First-principles data

Task: estimate the PBEsol+D3 result for HgCd₂SSe₂ [No. 156].
Answer: elastic modulus C44 10.44 GPa, isotropic Poisson ratio (VRH) 0.402, isotropic aggregate VP 3.462 km s⁻¹, transverse acoustic velocity vT in polycrystalline form 1.402 km s⁻¹ and Debye characteristic temperature from elastic data 157.6 K

Task: estimate the PET-MAD-S 1.6 (machine-learned potential) result for BaNiBr₆ [No. 166].
Answer: elastic modulus C44 17.13 GPa, isotropic Poisson ratio (VRH) 0.305, isotropic aggregate VP 2.717 km s⁻¹, transverse acoustic velocity vT in polycrystalline form 1.440 km s⁻¹ and Debye characteristic temperature from elastic data 156.2 K

Q: What does BEEF-vdW give for CaGa₂O₄ [No. 227]?
A: The elastic modulus C44 is 73.78 GPa and the isotropic Poisson ratio (VRH) is 0.375.

Q: What does MACE-MPA-0 (machine-learned potential) give for BaZn₂Al₂ [No. 123]?
A: The elastic modulus C44 is 40.06 GPa, the isotropic Poisson ratio (VRH) is 0.244, the isotropic aggregate VP is 4.308 km s⁻¹, the transverse acoustic velocity vT in polycrystalline form is 2.505 km s⁻¹ and the Debye characteristic temperature from elastic data is 292.2 K.

Q: What does MACE-MPA-0 (machine-learned potential) give for Cu2GaBS4 [I-42m]?
A: The elastic modulus C44 is 48.68 GPa, the isotropic Poisson ratio (VRH) is 0.327, the isotropic aggregate VP is 5.687 km s⁻¹, the transverse acoustic velocity vT in polycrystalline form is 2.886 km s⁻¹ and the Debye characteristic temperature from elastic data is 377.6 K.

Task: estimate the PET-OMAD-S (machine-learned potential) result for BeHg₃Te₄ [No. 121].
Answer: elastic modulus C44 22.17 GPa, isotropic Poisson ratio (VRH) 0.350, isotropic aggregate VP 2.966 km s⁻¹, transverse acoustic velocity vT in polycrystalline form 1.425 km s⁻¹ and Debye characteristic temperature from elastic data 152.1 K

Task: estimate the PET-OMat-S (machine-learned potential) result for BaSO4 [I41/amd].
Answer: elastic modulus C44 27.68 GPa, isotropic Poisson ratio (VRH) 0.261, isotropic aggregate VP 4.862 km s⁻¹, transverse acoustic velocity vT in polycrystalline form 2.766 km s⁻¹ and Debye characteristic temperature from elastic data 357.6 K
When BaSO4 (Pnma) is measured, the longitudinal speed of sound is 4.3 km/s (298 K). When BaSO4 (barite, Pnma) is measured, the Poisson's ratio is 0.32 and the transverse speed of sound is 2.27 km/s.

Q: What does GGA-PBEsol give for Ca2Mg3Ag [R-3m]?
A: The elastic modulus C44 is 20.81 GPa, the orientationally averaged unscreened plasma frequency is 5.158 eV, the Drude plasma frequency for light polarized in the basal plane is 5.187 eV, the unscreened plasma frequency along c is 5.099 eV, the direction-averaged ρλ is 13.76 10⁻¹⁶ Ω m² and the (ρλ)_ab is 13.44 10⁻¹⁶ Ω m².

Q: What does GGA-PBEsol give for Ba6TiO8 [Fm-3m]?
A: The elastic modulus C44 is 40.20 GPa, the isotropic Poisson ratio (VRH) is 0.283, the isotropic aggregate VP is 5.010 km s⁻¹, the transverse acoustic velocity vT in polycrystalline form is 2.758 km s⁻¹ and the Debye characteristic temperature from elastic data is 339.6 K.

Q: What does SevenNet-0 (machine-learned potential) give for YZrBi [No. 129]?
A: The elastic modulus C44 is 19.71 GPa and the isotropic Poisson ratio (VRH) is 0.388.

Task: estimate the SevenNet-0 (machine-learned potential) result for BaCdTiSe₄ [No. 125].
Answer: elastic modulus C44 7.23 GPa, isotropic Poisson ratio (VRH) 0.310, isotropic aggregate VP 2.570 km s⁻¹, transverse acoustic velocity vT in polycrystalline form 1.349 km s⁻¹ and Debye characteristic temperature from elastic data 140.7 K

Q: What does PET-OMAD-S (machine-learned potential) give for Zn₂Hg₄STe₅ [No. 156]?
A: The elastic modulus C44 is 11.60 GPa, the isotropic Poisson ratio (VRH) is 0.358, the isotropic aggregate VP is 2.967 km s⁻¹, the transverse acoustic velocity vT in polycrystalline form is 1.395 km s⁻¹ and the Debye characteristic temperature from elastic data is 149.2 K.

Q: What does HSE give for MgZrIrMn [No. 216]?
A: The elastic modulus C44 is 93.21 GPa, the highest spin magnetic moment among all atomic sites is 4.370 Bohr magnetons and the isotropic Poisson ratio (VRH) is 0.301.

Q: What does MACE-MPA-0 (machine-learned potential) give for Cu₂SiO₄ [No. 122]?
A: The elastic modulus C44 is 38.02 GPa, the isotropic Poisson ratio (VRH) is 0.394, the isotropic aggregate VP is 5.796 km s⁻¹, the transverse acoustic velocity vT in polycrystalline form is 2.427 km s⁻¹ and the Debye characteristic temperature from elastic data is 361.1 K.

Q: What does SevenNet-0 (machine-learned potential) give for LaNiAuGa [R3m]?
A: The elastic modulus C44 is 26.80 GPa, the isotropic Poisson ratio (VRH) is 0.374, the isotropic aggregate VP is 3.739 km s⁻¹, the transverse acoustic velocity vT in polycrystalline form is 1.679 km s⁻¹ and the Debye characteristic temperature from elastic data is 205.6 K.

Q: What does SevenNet-l3i5 (machine-learned potential) give for Cu₂GaAl₂ [No. 164]?
A: The elastic modulus C44 is 25.89 GPa, the isotropic Poisson ratio (VRH) is 0.402, the isotropic aggregate VP is 4.817 km s⁻¹, the transverse acoustic velocity vT in polycrystalline form is 1.948 km s⁻¹ and the Debye characteristic temperature from elastic data is 265.5 K.